{"compound": "CrPdPt", "space_group": "P4/mmm, no. 123", "method": "DFT (PBE)", "magnetic moment [μB per atom]": 0.00}